First-principles data

At the r2SCAN level, Li2CdSnSe2Te2 (C2, monoclinic) (lattice fixed to that of Li2CdGeSe2Te2) shows a low-frequency dielectric constant of 9.3.
According to r2SCAN, AgAlSiSe4 (I-4, tetragonal) (uniaxially strained by +2% along [001]) has an avg. transverse strain ε_T of -0.816 %.
According to PBEsol, ordered BaS0.2Se0.8 (Immm, orthorhombic) has a compression modulus of 41 GPa.
According to r2SCAN, Hf5Ta (P-62m, hexagonal) has a mean atomic volume of 21.6 Å3/atom.